compound  case  functional  IP [eV]
WS$_2$  2D sheet, bilayer, 180° twist, S on top of S  PBE+D3(BJ)  5.5
InSe  2D sheet  HSEsol  6.6